- CsTmP₄O₁₂·6H₂O (space group C2/c, #15): r²SCAN d_NN(H–O) 0.97 angstrom, d_NN(P–O) 1.48 angstrom, d_NN(Tm–O) 2.27 angstrom, d_NN(Cs–O) 3.09 angstrom
- Ca₆Cu₂Sn₇ (space group C2/m, #12): r²SCAN d_NN(Cu–Sn) 2.63 angstrom, shortest Sn–Sn bond length 2.88 angstrom, d_NN(Ca–Cu) 3.15 angstrom, d_NN(Ca–Sn) 3.25 angstrom
- NiRh₅ (space group Pmmm, #47): r²SCAN shortest Rh–Rh bond length 2.55 angstrom, d_NN(Ni–Rh) 2.61 angstrom
- Mg₂Ni₃Sn (space group R-3m, #166): r²SCAN d_NN(Ni–Sn) 2.49 angstrom, shortest Mg–Mg bond length 2.89 angstrom
- K₃Ho₂ScO₆ (space group C2/m, #12): r²SCAN d_NN(Sc–O) 2.18 angstrom, d_NN(Ho–O) 2.28 angstrom, d_NN(K–O) 2.72 angstrom
- alpha-tungsten hexachloride: r2SCAN+rVV10 d_NN(W–Cl) 2.29 angstrom
- Ti₈Ta (space group I4/mmm, #139): r²SCAN shortest Ti–Ti bond length 2.90 angstrom, d_NN(Ti–Ta) 2.91 angstrom
- steedeite (NaMn₂H₂Si₃BO₁₁): r2SCAN+U d_NN(H–O) 0.97 angstrom, d_NN(B–O) 1.44 angstrom, d_NN(Si–O) 1.60 angstrom, d_NN(Mn–O) 2.15 angstrom, d_NN(Na–O) 2.31 angstrom
- BaPdH₄ (space group Cmcm, #63): r²SCAN d_NN(Pd–H) 1.70 angstrom, d_NN(Ba–H) 2.64 angstrom
- Tl₃PrSm₂Se₆ (space group C2/m, #12): r2SCAN+rVV10 d_NN(Sm–Se) 2.92 angstrom, d_NN(Pr–Se) 2.97 angstrom, d_NN(Tl–Se) 3.28 angstrom
- Hg₃SnO₂F₆ (space group P-3m1, #164): r2SCAN+rVV10 d_NN(Sn–F) 1.97 angstrom, d_NN(Hg–O) 2.06 angstrom
- Ba8Ti3Nb4O24 (space group P3m1): r²SCAN d_NN(Nb–O) 1.84 angstrom, d_NN(Ti–O) 1.93 angstrom, d_NN(Ba–O) 2.66 angstrom
- Nb₂SiSe₄ (space group P2₁/c, #14): r2SCAN+rVV10 d_NN(Si–Se) 2.50 angstrom, d_NN(Nb–Se) 2.64 angstrom
- CsKVBr₆ (space group Cm, #8): r2SCAN+U+rVV10 d_NN(V–Br) 2.48 angstrom, d_NN(K–Br) 3.46 angstrom, d_NN(Cs–Br) 3.62 angstrom
- K3LiOs2O9 (space group P63/mmc): r²SCAN d_NN(Os–O) 1.78 angstrom, d_NN(Li–O) 2.14 angstrom, d_NN(K–O) 2.81 angstrom
- KCuVCl₆ (space group C2, #5): r2SCAN+U+rVV10 d_NN(Cu–Cl) 2.29 angstrom, d_NN(V–Cl) 2.30 angstrom, d_NN(K–Cl) 3.06 angstrom
- KPr2TaO6 (space group C2/m): r²SCAN d_NN(Ta–O) 1.84 angstrom, d_NN(Pr–O) 2.35 angstrom, d_NN(K–O) 2.61 angstrom
- SrCa₃Pd₂ (space group C2/m, #12): r2SCAN+rVV10 shortest Pd–Pd bond length 2.82 angstrom, d_NN(Ca–Pd) 2.91 angstrom, d_NN(Sr–Pd) 3.08 angstrom
- In₄SnGeSe₈ (space group R3m, #160): r2SCAN+rVV10 d_NN(Ge–Se) 2.54 angstrom, d_NN(In–Se) 2.63 angstrom, d_NN(Sn–Se) 2.90 angstrom
- CaLa6Te8 (space group Fm-3m): r2SCAN+rVV10 d_NN(Ca–Te) 3.21 angstrom, d_NN(La–Te) 3.22 angstrom
- MgTi11O20 (space group Cm): r2SCAN+U d_NN(Ti–O) 1.79 angstrom, d_NN(Mg–O) 2.00 angstrom
- CoMoO₄Cl (space group P4/nmm, #129): r2SCAN+U+rVV10 d_NN(Mo–O) 1.76 angstrom, d_NN(Co–O) 1.94 angstrom, d_NN(Co–Cl) 2.14 angstrom
- BaPaTaO₆ (space group P-31c, #163): r²SCAN d_NN(Ta–O) 2.00 angstrom, d_NN(Pa–O) 2.18 angstrom, d_NN(Ba–O) 2.74 angstrom
- C₁₃H₁₄Cl₂CoN₂ (space group Imm2, #44): r2SCAN+rVV10 d_NN(N–H) 1.02 angstrom, d_NN(H–C) 1.08 angstrom, shortest C–C bond length 1.39 angstrom, d_NN(N–Co) 2.04 angstrom, d_NN(Co–Cl) 2.25 angstrom
- BaNiZn3 (space group Cmcm): r²SCAN d_NN(Ni–Zn) 2.43 angstrom, d_NN(Ba–Zn) 3.19 angstrom
- MgMn₄O₄F₆ (space group P1, #1): r2SCAN+U d_NN(Mn–F) 1.87 angstrom, d_NN(Mn–O) 1.87 angstrom, d_NN(Mg–F) 1.92 angstrom